Computed values

According to PET-OMat-S (machine-learned potential), AgCu15Al4 (P4/mmm, tetragonal) has a bulk modulus K of 126 GPa.
At the EAM (force field) level, Pt3Ag5 (Cmmm, orthorhombic) shows a bulk modulus K of 146 GPa.
At the PBEsol level, K2Cd2STe2 (C2/m, monoclinic) shows a bulk modulus K of 19 GPa.
At the MACE-MPA-0 (machine-learned potential) level, Ni3Se4O10Cl2 (C2/m, monoclinic) (remark: not the ground state) shows a bulk modulus K of 43 GPa.